Relaxed structures from a DFT study of the ligand transfer F* + SiCl4 → Cl* + SiFCl3, which hands Cl to a top Zn atom (originally bonded to 4 F and 1 O; already with 1 Cl in place of as many F) on fluorinated wurtzite ZnO(10-10), with 11.9 F per nm²

They can include metastable forms and reference structures, such as a clean host or a free molecule. Learned potentials proposed many of the starting structures, and made any amorphous part.

A slab (Cl5F31O48SiZn64), relaxed in r2SCAN+rVV10 with the first 72 atoms held:
149
Lattice="12.232 0 0 -5.4269 10.9622 0 0 0 30" pbc="T T F"
F 7.604 2.604 6
F 3.189 5.344 6
F -1.225 8.085 6
F 6.592 10.825 6
F 5.708 0.108 6.566
F 1.293 2.848 6.566
F 9.11 5.589 6.566
F 4.696 8.329 6.566
Zn 0.763 1.065 7.164
Zn 8.58 3.806 7.164
Zn 4.166 6.546 7.164
Zn -0.249 9.287 7.164
Zn 6.806 1.475 7.353
Zn 2.391 4.216 7.353
Zn -2.023 6.957 7.353
Zn 5.794 9.697 7.353
O 2.419 0.333 7.753
O 10.237 3.073 7.753
O 5.822 5.814 7.753
O 1.407 8.554 7.753
F 8.484 0.379 7.923
F 4.069 3.119 7.923
F -0.345 5.86 7.923
F 7.472 8.6 7.923
O 11.643 0.29 8.563
Zn 10.093 1.431 8.645
O 7.228 3.031 8.563
Zn 5.678 4.171 8.645
O 2.813 5.771 8.563
Zn 1.264 6.912 8.645
O -1.601 8.512 8.563
Zn -3.151 9.652 8.645
Zn 3.641 1.34 8.679
Zn -0.774 4.081 8.679
Zn 7.043 6.822 8.679
Zn 2.629 9.562 8.679
F 5.519 0.695 8.988
F 1.105 3.436 8.988
F 8.922 6.176 8.988
F 4.507 8.917 8.988
Zn 12.2 0.006 10.413
Zn 7.785 2.747 10.413
Zn 3.371 5.487 10.413
Zn -1.044 8.228 10.413
O 9.46 1.704 10.505
O 5.045 4.444 10.505
O 0.63 7.185 10.505
O -3.784 9.925 10.505
O 3.331 1.725 10.573
O -1.083 4.466 10.573
O 6.734 7.206 10.573
O 2.319 9.947 10.573
Zn 6.114 0.017 10.766
Zn 1.699 2.757 10.766
Zn -2.716 5.498 10.766
Zn 5.102 8.238 10.766
Zn 9.171 0.023 11.44
Zn 10.832 2.724 11.447
Zn 4.756 2.763 11.44
Zn 0.342 5.504 11.44
Zn 6.417 5.465 11.447
Zn -4.073 8.244 11.44
Zn 2.002 8.205 11.447
Zn -2.412 10.946 11.447
O 0.27 1.677 11.48
O 6.446 1.766 11.519
O 8.087 4.417 11.48
O 2.031 4.507 11.519
O -2.384 7.247 11.519
O 3.673 7.158 11.48
O -0.742 9.898 11.48
O 5.433 9.988 11.519
O 2.484 0.295 13.342
O 8.669 0.385 13.313
Zn 0.804 1.335 13.345
O 10.295 3.027 13.346
O 4.251 3.131 13.31
O -0.169 5.869 13.309
Zn 4.204 6.799 13.343
O 1.467 8.516 13.339
O 7.659 8.603 13.313
Zn -0.215 9.548 13.345
Zn 6.991 1.403 13.372
Zn 2.573 4.15 13.373
Zn 8.613 4.067 13.351
O 5.894 5.776 13.35
Zn -1.847 6.89 13.376
Zn 5.987 9.635 13.372
Zn 2.912 9.589 14.04
Zn 3.917 1.38 14.052
Zn -0.509 4.119 14.05
Zn 7.335 6.85 14.064
O 5.552 0.339 14.208
O 1.135 3.089 14.208
O 8.97 5.811 14.229
O 4.55 8.556 14.182
O 11.691 0.339 14.332
O 7.256 3.07 14.327
O 2.839 5.818 14.328
O -1.572 8.559 14.329
Zn 10.006 1.359 14.432
Zn 5.585 4.109 14.428
Zn 1.164 6.852 14.418
Zn -3.248 9.594 14.426
F 3.294 2.041 15.827
F 6.744 7.557 15.843
F 2.299 10.219 15.83
F -1.066 4.748 15.859
Zn 1.421 2.737 16.105
Zn 9.289 5.429 16.135
Zn 4.856 8.192 16.079
Zn 0.432 10.918 16.098
Zn 0.108 0.07 16.188
Zn 7.891 2.79 16.182
Zn 3.468 5.554 16.185
Zn -0.963 8.294 16.187
O 9.419 1.629 16.28
O 4.997 4.397 16.272
O 0.595 7.16 16.263
O -3.785 9.873 16.287
F 5.251 9.997 16.759
F 6.272 1.731 16.863
F 1.84 4.51 16.899
F -2.579 7.235 16.874
O 0.206 1.733 17.048
O 8 4.459 17.01
O 3.6 7.232 17
O -0.795 9.945 17.059
Zn 4.605 2.829 17.449
Zn 9.022 0.048 17.466
Zn 0.216 5.653 17.503
Zn 7.974 8.31 17.481
Zn 1.964 7.969 17.623
Zn 10.763 2.364 17.673
Zn 6.361 5.151 17.668
Zn -2.433 10.677 17.678
F 3.499 1.509 18.264
F 6.884 6.913 18.27
F 2.428 9.731 18.28
Cl -1.211 4.386 18.725
F 9.877 1.091 18.839
F 5.459 3.888 18.824
F 1.055 6.784 18.841
F 5.183 9.011 19.261
Cl -3.554 9.532 19.291
Cl 4.127 6.447 20.197
Si 4.796 8.301 20.621
Cl 3.354 9.395 21.493
Cl 6.434 8.208 21.782

A slab (Cl5F31O48SiZn64), relaxed in r2SCAN+rVV10 with the first 72 atoms held:
149
Lattice="12.232 0 0 -5.4269 10.9622 0 0 0 30" pbc="T T F"
F 7.604 2.604 6
F 3.189 5.344 6
F -1.225 8.085 6
F 6.592 10.825 6
F 5.708 0.108 6.566
F 1.293 2.848 6.566
F 9.11 5.589 6.566
F 4.696 8.329 6.566
Zn 0.763 1.065 7.164
Zn 8.58 3.806 7.164
Zn 4.166 6.546 7.164
Zn -0.249 9.287 7.164
Zn 6.806 1.475 7.353
Zn 2.391 4.216 7.353
Zn -2.023 6.957 7.353
Zn 5.794 9.697 7.353
O 2.419 0.333 7.753
O 10.237 3.073 7.753
O 5.822 5.814 7.753
O 1.407 8.554 7.753
F 8.484 0.379 7.923
F 4.069 3.119 7.923
F -0.345 5.86 7.923
F 7.472 8.6 7.923
O 11.643 0.29 8.563
Zn 10.093 1.431 8.645
O 7.228 3.031 8.563
Zn 5.678 4.171 8.645
O 2.813 5.771 8.563
Zn 1.264 6.912 8.645
O -1.601 8.512 8.563
Zn -3.151 9.652 8.645
Zn 3.641 1.34 8.679
Zn -0.774 4.081 8.679
Zn 7.043 6.822 8.679
Zn 2.629 9.562 8.679
F 5.519 0.695 8.988
F 1.105 3.436 8.988
F 8.922 6.176 8.988
F 4.507 8.917 8.988
Zn 12.2 0.006 10.413
Zn 7.785 2.747 10.413
Zn 3.371 5.487 10.413
Zn -1.044 8.228 10.413
O 9.46 1.704 10.505
O 5.045 4.444 10.505
O 0.63 7.185 10.505
O -3.784 9.925 10.505
O 3.331 1.725 10.573
O -1.083 4.466 10.573
O 6.734 7.206 10.573
O 2.319 9.947 10.573
Zn 6.114 0.017 10.766
Zn 1.699 2.757 10.766
Zn -2.716 5.498 10.766
Zn 5.102 8.238 10.766
Zn 9.171 0.023 11.44
Zn 10.832 2.724 11.447
Zn 4.756 2.763 11.44
Zn 0.342 5.504 11.44
Zn 6.417 5.465 11.447
Zn -4.073 8.244 11.44
Zn 2.002 8.205 11.447
Zn -2.412 10.946 11.447
O 0.27 1.677 11.48
O 6.446 1.766 11.519
O 8.087 4.417 11.48
O 2.031 4.507 11.519
O -2.384 7.247 11.519
O 3.673 7.158 11.48
O -0.742 9.898 11.48
O 5.433 9.988 11.519
O 2.482 0.29 13.345
O 8.668 0.384 13.31
Zn 0.804 1.331 13.345
O 10.298 3.031 13.341
O 4.246 3.131 13.307
Zn 8.616 4.067 13.349
O 5.893 5.777 13.347
O -0.167 5.872 13.311
Zn 4.203 6.799 13.343
O 1.465 8.518 13.339
O 7.663 8.607 13.313
Zn -0.218 9.551 13.347
Zn 6.992 1.406 13.371
Zn 2.568 4.15 13.376
Zn -1.845 6.895 13.377
Zn 5.985 9.629 13.374
Zn 2.912 9.588 14.04
Zn 3.909 1.381 14.054
Zn -0.506 4.121 14.051
Zn 7.34 6.849 14.055
O 5.55 0.345 14.203
O 1.133 3.084 14.211
O 8.973 5.809 14.224
O 4.547 8.553 14.192
O 11.691 0.334 14.334
O 7.256 3.072 14.323
O 2.838 5.82 14.331
O -1.572 8.562 14.336
Zn 10.009 1.36 14.418
Zn 5.583 4.107 14.419
Zn 1.163 6.855 14.422
Zn -3.251 9.595 14.443
F 3.283 2.029 15.832
F 6.757 7.574 15.824
F 2.296 10.228 15.828
F -1.065 4.742 15.86
Zn 1.411 2.722 16.11
Zn 9.293 5.426 16.13
Zn 4.862 8.177 16.087
Zn 0.428 10.935 16.092
Zn 0.09 0.065 16.197
Zn 7.887 2.803 16.18
Zn 3.464 5.547 16.186
Zn -0.946 8.294 16.191
O 9.419 1.645 16.256
O 4.995 4.387 16.258
O 0.614 7.163 16.274
O -3.792 9.884 16.309
F 5.227 9.994 16.764
F 6.272 1.742 16.874
F 1.839 4.498 16.893
F -2.571 7.233 16.853
O 7.993 4.472 17.01
O 3.636 7.204 17.041
O 0.188 1.73 17.06
O -0.786 9.951 17.05
Zn 8.997 0.069 17.436
Zn 4.599 2.841 17.461
Zn 0.235 5.657 17.513
Zn 7.984 8.301 17.483
Zn 6.349 5.17 17.648
Zn 2 7.965 17.64
Zn 10.749 2.388 17.666
Zn -2.422 10.674 17.685
F 6.828 6.947 18.241
F 3.501 1.508 18.272
F 2.454 9.73 18.282
Cl -1.205 4.404 18.729
F 9.747 1.188 18.82
F 5.407 3.956 18.822
F 1.106 6.763 18.849
Cl -3.402 9.405 19.305
F 5.474 9.673 19.447
Cl -0.148 0.985 20.894
Si 5.543 10.265 20.915
Cl 3.669 10.613 21.552
Cl 6.415 8.868 22.076
